First-principles data

crystal; space group; system; functional; remark; result
Ni2Au3CuSn6; P-31m; point defect Ag_{Au} (next to 2 Ni and 6 Sn), 1 of 9 replaced; BEEF-vdW; -; density of states within about 0.4 eV of the Fermi level 0.453 states/eV per atom
MgSc3Au2; Pmc21; -; HSEsol; -; density of states within about 0.4 eV of the Fermi level 0.454 states/eV per atom
V4C2PS; P-6m2; -; PBEsol; -; density of states within about 0.4 eV of the Fermi level 0.591 states/eV per atom
La5B2N4O2; P-1; point defect Cl_{O}, 1 of 4 replaced; OFR2; -; density of states within about 0.4 eV of the Fermi level 0.275 states/eV per atom
TiW3; Fm-3m; neutral point defect Ti_{W} (next to 8 W), 32-atom supercell; r2SCAN; -; density of states within about 0.4 eV of the Fermi level 0.899 states/eV per atom
Au5In9Sn; Cm; point defect Pd_{Au} (site 1 of 5), 1 of 15 replaced; PBEsol; -; density of states within about 0.4 eV of the Fermi level 0.342 states/eV per atom
ScHfIr2; P4/mmm; point defect Fe_{Ir}, 1 of 16 replaced; r2SCAN; -; density of states within about 0.4 eV of the Fermi level 0.437 states/eV per atom
BaPd4BiP2; P4/mmm; point defect Sb_{Bi}, 1 of 4 replaced; rMS-RPBEl; -; density of states within about 0.4 eV of the Fermi level 0.597 states/eV per atom
Si11C; P3m1; -; r2SCAN; -; density of states within about 0.4 eV of the Fermi level 0.058 states/eV per atom
Mg3ZrPt2; Pmc21; neutral point defect Mg_{Pt} (next to 5 Mg and 4 Zr), 24-atom supercell; HSE06; -; density of states within about 0.4 eV of the Fermi level 0.419 states/eV per atom
FeIr6Pt; P4/mmm; neutral point defect V_{Pt}, 32-atom supercell; LDA; -; "density of states within about 0.4 eV of the Fermi level 1.206 states/eV per atom; spin polarisation near the Fermi level 11.36 %; largest spin moment on one atom 2.211 μB"
Zr6RuBi2; P31m; -; r2SCAN; -; density of states within about 0.4 eV of the Fermi level 0.855 states/eV per atom
HfZr4Zn3; P4/mmm; -; HSE06; doubtful: it relaxed to a cell whose proportions differ from the given one's by over 8%; density of states within about 0.4 eV of the Fermi level 0.579 states/eV per atom
Ta4Nb2C3; P3m1; P substituting for C (site 1 of 3), 1 in 12; MS-B86bl; -; density of states within about 0.4 eV of the Fermi level 0.355 states/eV per atom
CaMgPd2Si2; P-3m1; point defect Zn_{Pd}, 1 of 18 replaced; optB86b-vdW; -; density of states within about 0.4 eV of the Fermi level 0.418 states/eV per atom
Ti2ZrMoSe7Te; Pm; -; HSE06; -; density of states within about 0.4 eV of the Fermi level 0.268 states/eV per atom
HfPd2Cu; P4/mmm; neutral point defect V_{Pd}, 32-atom supercell; HSE06; -; density of states within about 0.4 eV of the Fermi level 0.265 states/eV per atom
TaMo3Se6Te2; P1; neutral point defect Mo_{i}, 24-atom supercell; r2SCAN; doubtful: the cells may differ in a second way, such as a distortion that only some of them made, so their differences needn't come from the stated change; density of states within about 0.4 eV of the Fermi level 0.254 states/eV per atom
IrGa4Al; I4/mcm; point defect Sn_{Ga}, 1 of 16 replaced; HSE06; doubtful; density of states within about 0.4 eV of the Fermi level 0.240 states/eV per atom
MgPt6Al; P4/mmm; neutral Pt vacancy (next to 4 Al and 8 Pt), 32-atom cell; vdW-DF-cx; -; density of states within about 0.4 eV of the Fermi level 0.700 states/eV per atom
1T-NbS2; -; point defect Si_{S}, 12.5% Si-doped; LDA+SOC; -; density of states within about 0.4 eV of the Fermi level 0.518 states/eV per atom
TiMoSi2C4; P3m1; neutral point defect V_{Si} (site 2 of 2), 32-atom supercell; PBEsol; -; density of states within about 0.4 eV of the Fermi level 0.261 states/eV per atom
Rb3As2; C2/c; neutral point defect V_{Rb} (14-fold site), 30-atom supercell; HISS; -; density of states within about 0.4 eV of the Fermi level 0.814 states/eV per atom
Nb6FeRh; Pm-3; neutral point defect Nb_{Rh}, 32-atom supercell; HSE06; -; density of states within about 0.4 eV of the Fermi level 0.573 states/eV per atom